First-principles data

Crystal; Space group; Method; Theoretical band gap [eV]; observed
Pt3In; I4/mmm; DFT-HSE06; 0.0; Pt3In (Cu3Au type, Pm-3m): band gap = 0 eV (a metal, no gap)